When the gas-phase dissociative electron attachment e⁻ + GaMe(OSiH3) → Ga(OSiH3)⁻ + CH3 is calculated with B2GP-PLYP-D3(BJ)//ωB97X-D3(BJ) (remark: not checked against measurements), the minimum energy thermochemically required for the reaction at 0 K is 0.83 eV.
When the transition state of the gas-phase protolysis Mo(N(CH3)2)4 + CH3OH → Mo(N(CH3)2)3(CH3O) + HN(CH3)2 (singlet path) is calculated with ωB97X-D3(BJ), the Mo-N distance (breaking bond) is 2.12 Å, the breaking-bond Mo-N MBO is 0.67, the H-O distance (breaking bond) is 1.23 Å, the breaking-bond H-O MBO is 0.47, the incipient Mo–O bond distance is 2.37 Å and the MBO of the forming Mo–O bond is 0.33.
We ran LC-ωPBE-D3(BJ)/SMD//B3LYP-D4 on HF2⁻-mediated Ge–Si bond scission in the SiGe model cluster GeH(OH)2-SiH3 in water (1 M etchant, +3 explicit H2O, direct reaction, no adduct formed) (remark: this method missed its lab check; ωB97M-V's barriers for Ge and SiGe are far above those from measured etch rates) and found that its Gibbs energy of activation at 25 °C taken as the largest increase from the reactants or any preceding minimum is 162.6 kJ/mol and its log₁₀(k_TST/s⁻¹) per bond (25 °C, [etchant] = 1 M) is -15.7.
When V_O–V_O in A-type lanthanum sesquioxide (charge -3, spin 3/2, on the O site with 4 La at a mean 2.39 Å and the O site with 4 La at a mean 2.39 Å, about C2h symmetry, nucleus: O with 6 La at 2.66 to 2.77 Å, 2.77 Å from the atom with the most spin, mean of 2 alike) is calculated with HSE06 hybrid DFT (remark: the ground state is unsure), the isotropic hyperfine interaction with the oxygen-17 nucleus is -1.34 MHz, the anisotropic ¹⁷O hyperfine coupling constant b (A∥ = a + 2b) is -0.29 MHz, the oxygen-17 quadrupole coupling constant (QCC) is 0.62 MHz, the nuclear quadrupole coupling asymmetry η is 0.03, the Voronoi spin population of the atom is 0.025 electrons and the PAW-sphere p spin population of the atom is 0.002 electrons.
We ran r2SCAN+rVV10 with HSE06 band edges on F_Sb in AlSb (aluminium antimonide) [F-43m, cubic] (optimal growth conditions for doping, F at -5.22 eV and Sb at -0.48 eV on a chemical-potential scale where the pure elements are 0) (remark: an unsure finite-size correction; not checked against measurements) and found that its defect formation energy ΔH_D,q (q = -3, E_F = E_V) is 7.67 eV.
We ran DFT (PBEsol) on the jump of one host Si atom into a neighboring Si vacancy in ScSi [Cmcm] (2.43 Å jump with fractional vector 0, -0.16, -0.5) (remark: not checked against measurements; not relaxed in its magnetic state) and found that its migration energy E_m is 0.57 eV.
When the gas-phase dissociation La(iPr-fmd) → La + iPr-fmd (iPr-fmd: N,N'-diisopropylformamidinato) is calculated with ωB97M-V//ωB97X-D3(BJ) (remark: not checked against measurements; a ground state's spin is unsure; an atom's spin-orbit lowering may be too small), the bond dissociation energy D_0 is 4.51 eV.
We ran LAK ΔSCF on r2SCAN geometries on an O atom (neighbours Ga at 1.81 Å (which has 4 O), Zn at 1.97 Å (4 O), In at 2.08 Å (6 O)) in amorphous InGaZnO4 (defect-free, quenched sample 6) (remark: not checked against measurements; a learned potential made the glass) and found that its O 1s chemical shift in binding energy, referenced to the average of all O sites in the defect-free film is -0.14 eV.
We ran HSE06//r2SCAN+rVV10 on initially bare bixbyite In2O3(111), after adsorbing 10.1 H per nm² (1.78 nm² cell) (remark: a rebuilt layer, which a real surface needn't reach; electrons probably enter the slab's conduction band, so it's sensitive to the cell and method) and found that its ΔV_vac relative to the unmodified surface, referenced to the bulk-like potential in the slab interior is -1.15 eV.
We ran rev-vdW-DF2//r2SCAN+rVV10 on the reaction Ru(tmm)(CO)3 → Ru(tmm)(CO)3* (between the inhibitors; Ru(tmm)(CO)3 = tricarbonyl(trimethylenemethane)ruthenium) at a full inhibitor layer of butanal (bound by butanal → C4H7O* + ½ H2; 4.0 per nm²), less one molecule per cell, on W (110), bare (simulation cell cross-section 1.48 nm²) (remark: not checked against measurements; the inhibitors move aside, over an unknown barrier; the top may be a constrained point on the way into the layer) and found that its ΔE‡ relative to the separated reactants is 0.56 eV and its activation energy from the adsorbed state is 1.29 eV.
We ran HSE06 hybrid DFT on As_2O≡Ga• near Al2O3 on cation-terminated In0.5Ga0.5As(001) (0.5 Å into the In0.5Ga0.5As from interface 1, the upper cation-terminated (001) face of In0.5Ga0.5As against Al2O3, total charge +1, reaction: Ga-H + H in a bond of the channel → bare Ga + H2) (remark: one path at one site in one model; the bonds that change differ from those named; the reactants have a lower arrangement; the products have a lower arrangement; not checked against measurements) and found that its ΔE_rxn is -0.29 eV.
We ran PBE0-D3(BJ) on gaseous VCl3(OEt) and found that its closest V-Cl separation between the central atom and its ligands is 2.141 Å, its longest V–Cl distance from central atom to ligand is 2.155 Å, its distance from the central V to the ligand O atom is 1.707 Å, its central V atomic charge from intrinsic atomic orbitals is 1.27 e and its QTAIM atomic charge q(V) at the central atom is 1.96 e.
We ran r2SCAN-D4/SMD//B3LYP-D4 with no outer waters on the aqueous equilibrium [HfCl(H2O)7]³⁺ + Cl⁻ ⇌ [HfCl2(H2O)5]²⁺ + 2 H2O (remark: the same calculation in ωB97M-V/SMD missed its lab check; the method's mean absolute error on like measurements is 8.8 log units) and found that its log₁₀ K_bind (25 °C) is 8.9.
We ran r2SCAN meta-GGA on an In atom (neighbours O at 2.07, 2.07, 2.07 and 2.12 Å; nearest metal Ga at 3.06 Å; 2.43 Å from the defect) at an O vacancy (charge +1; the missing O was bonded to 3 In and 1 Zn; nearest metals Zn at 1.9 Å, In at 2.0 Å, In at 2.4 Å, In at 2.7 Å and Zn at 3.5 Å) in amorphous In-Ga-Zn oxide (In:Ga:Zn = 2:1:1) (remark: a learned potential made the glass; this form is never the stable one in HSE06) and found that its s-orbital spin population in the atom's PAW sphere is 0.004 electrons, its atomic p spin population (PAW sphere) is 0.007 electrons and its local d spin magnetization in the PAW sphere is 0.008 electrons.
We ran r2SCAN+rVV10 on rescaled PBEsol geometries on the (5 5 -1) face of RuAl (ruthenium monoaluminide) [Pm-3m, cubic] (unreconstructed vicinal with (110) terraces, next-to-lowest-energy edge termination in PBEsol with chemical potentials halfway between their limits, least coordinated site 7-coordinate Ru, 0.5 Al missing per repeat compared with bulk and terraces) (remark: not checked against measurements; run without spin, though a magnetic state lies lower) and found that its workfunction is 4.8 eV.
When the gas-phase ion-pair formation e⁻ + Mo(O)Me → MoMe⁺ + O⁻ + e⁻ is calculated with PBE0-D3(BJ)//ωB97X-D3(BJ) (remark: not checked against measurements), the minimum energy thermochemically required for the reaction at 0 K is 11.78 eV.
When wz-AlN:Y (8.33 at.% of cations) with Y in unbroken [0001] columns (Al44Y4N48 cell at zero stress, uniform ferroelectric switching through the h-BN-like structure) is calculated with r2SCAN+rVV10 (remark: this method missed its lab check; real films switch at far lower fields), the intrinsic switching field from the maximum slope of the energy path, forward is 34.2 MV/cm and the ideal coercive field from the steepest point of the switching energy profile, backward is 34.1 MV/cm.
When the reaction Ru(EtCp)2 → C14H17Ru* + H* (by C-H scission, on the surface's metal atoms; Ru(EtCp)2 = bis(ethylcyclopentadienyl)ruthenium) at a full inhibitor layer of thiophene (bound by thiophene → C4H3S* + ½ H2; 3.9 per nm²), less one molecule per cell, on bare TiN(100) slab (simulation cell cross-section 1.78 nm²) is calculated with rev-vdW-DF2//r2SCAN+rVV10 (remark: not checked against measurements; other bonds change too), the reaction energy before product desorption, relative to the separated reactants is 0.39 eV.
When sphalerite-structure ZnO:(Na,Ga) with 25 at.% Na and 25 at.% Ga relative to all cations (stress-free, Zn24Na12Ga12O48 SQS supercell, one configuration) is calculated with r2SCAN+rVV10 (remark: not checked against measurements), the energy difference from the wurtzite phase, E − E_wurtzite is 31.9 meV per formula unit.
When the gas-phase dissociative ionization e⁻ + Hf(MeCp)2Me(OMe) → Hf(MeCp)Me(OMe)⁺ + MeCp + 2 e⁻ is calculated with r2SCAN-D4//ωB97X-D3(BJ) (remark: not checked against measurements), the minimum energy thermochemically required for the reaction at 0 K is 9.60 eV.
We ran r2SCAN+rVV10 on the reaction Hf(NMe2)4 → HfC8H24N4(H)* (in which the surface's O-H bond parts, with what it took from the surface in brackets; Hf(NMe2)4 = tetrakis(dimethylamido)hafnium) at a full inhibitor layer of (diethylamino)trimethylsilane (bound by SiMe3(NEt2) + H* → SiC3H9* + C4H11N; 2.5 per nm²), less one molecule per cell, on amorphous HfO2 with 6.7 OH/nm² (simulation cell cross-section 1.19 nm²) (remark: not checked against measurements; a product has no bond to the surface, and might desorb; one patch of a glass that a learned potential made) and found that its reaction energy before product desorption, relative to the separated reactants is -0.89 eV.
When V_OH defect (one H inside an O vacancy) in a-In-Ga-Zn-O with In:Ga:Zn = 3:2:1 (site average) is calculated with HISS (remark: a learned potential made the glass; not checked against measurements; leaves out sites that trap nothing, so probably too deep for the whole film; some of its traps are shallow in r2SCAN, and may ionise in a larger cell), the E_CBM - E(+1/-1) is -0.46 eV and the E_c − E(+1/-1), both charge states taken after any downhill hop is -0.50 eV.
When the reaction Mo(CO)6 → Mo(CO)5* + CO at a full inhibitor layer of 1,2,4-triazole (bound by triazole + OH* → C2H2N3* + H2O; 3.4 per nm²), less one molecule per cell, on amorphous SiO2 with 4.1 OH per nm² (1.45 nm² cell) is calculated with optB88-vdW//r2SCAN+rVV10 (remark: not checked against measurements; one patch of a glass that a learned potential made; the slab has a lower form), the ΔE‡ relative to the separated reactants is 0.82 eV, the activation energy from the adsorbed state is 1.68 eV, the change in transition-state energy due to the inhibitor (inhibited − uninhibited, most favorable site on each) is 0.68 eV, the reaction energy before product desorption, relative to the separated reactants is 0.42 eV and the overall energy change of reaction from isolated reactants to isolated products is 0.84 eV.
When anti-site disordering in AlPd [P2_13, cubic] (direction-averaged, atomic motion neglected, long-range order 0.75, ordered limit 1, random limit 0) is calculated with PBEsol + Kubo-Greenwood (remark: not checked against measurements), the residual (zero-temperature) resistivity is 89.1 μΩ-cm.